DFT results

crystal, space group, case, theory, result
HgMgS4Zn2, "P3m1, No. 156", -, PET-OMat-S (machine-learned potential), incompressibility 59 GPa
Al5P3As2, I-4m2, "Zn substituting for Al (next to 4 As), 1 in 25", r²SCAN, computed maximum gap around the Fermi energy 1.669 eV; computed electronic gap between occupied and empty levels 0.000 eV